Computed values

trigonal indium zirconium sulfide In₂ZrS₅ [P3̄m1] was studied in HSE06 (remark: or more), where its largest principal electron effective mass (HSE06) equals 50 m_0.
VRuP [F-43m] (temperature: 300) was studied in Boltzmann equation in PET-MAD, on a structure that the potential relaxed and DFT didn't, where its average phonon thermal conductivity at 300 K from Boltzmann transport with an ML potential equals 48.94 W/(m·K), its MLIP-BTE lattice thermal conductivity κ_L in the best-conducting direction at 300 K equals 48.94 W/(m·K), its Boltzmann-transport lattice thermal conductivity κ_l along the poorest-conducting direction at 300 K from a machine-learned force field equals 48.94 W/(m·K), its lattice thermal conductivity anisotropy ratio κ_max/κ_min at 300 K (BTE, machine-learned potential) equals 1.00, its mean phonon thermal conductivity κ_ph at 300 K for isotopically pure material (Boltzmann transport, machine-learned force field) equals 53.16 W/(m·K) and its MLIP-BTE average phonon linewidth normalized by frequency at 300 K equals 0.20 %.
Within r²SCAN, monoclinic manganese iron germanide MnFeGe₂ [P2₁] is found to have a formation enthalpy of 0.02 eV atom⁻¹.
orthorhombic neodymium nickel germanide NdNiGe₂ [Cmcm] was studied in r²SCAN, where its shear modulus G equals 54 GPa and its modulus of elasticity equals 139 GPa.
Within MPB, on r2SCAN with the gap of HSE06, rhombohedral gallium aluminum antimonide GaAl₆Sb₇ [R3] is found to have a minimum waveguide pitch (two guides, λ = 1310 nm) of 915 nm.
Within r²SCAN, cubic sodium strontium tantalum oxide Na₃SrTa₄O₁₂ [Im3̄] is found to have a signed spin polarisation of the current (majority +, minority −) of 0.00 %, an ω_p,min over all directions of 2.92 eV, a plasma frequency maximized over polarization directions of 2.92 eV, a ρ × λ of 29.9 10⁻¹⁶ Ω m², a best-axis resistivity scaling figure of merit ρ_0 × λ of 29.9 10⁻¹⁶ Ω m² and a resistivity times electron mean free path along the axis where the product is largest of 29.9 10⁻¹⁶ Ω m².
Within DD-r2SCANH, tetragonal disodium tetrasulfide (NaS₂) [I4̄2d] is found to have a bandgap difference (lowest direct − fundamental, DD-r2SCANH) of 0.10 eV.
A (230)-oriented surface of orthorhombic zinc indium tin nitride ZnIn₂SnN₄ [Pmn2₁] was studied in r2SCAN+rVV10, where its surface energy σ equals 1.68 J m-2.
Within HSE06, tetragonal mercury cadmium selenide HgCd₃Se₄ [P4̄m2] is found to have a theoretical E_gap of 1.04 eV.
Within r2SCAN+rVV10, triclinic ruthenium molybdenum selenide RuMo₂Se₄ [P1̄] is found to have a formation enthalpy of -0.66 eV atom⁻¹.
tetragonal mercury zinc telluride HgZnTe₂ [I4̄2d] (temperature: 600, bands: hse06, carriers: holes, doping: 19) was studied in r2SCAN's bands fitted to HSE06's (with spin-orbit coupling), where its electronic band gap used (HSE06 hybrid functional, spin-orbit effects included) equals 0.72 eV.
Within r2SCAN+rVV10, monoclinic TeSe₂O₆ [P2₁] is found to have an atomic volume of 14.7 Å³/atom.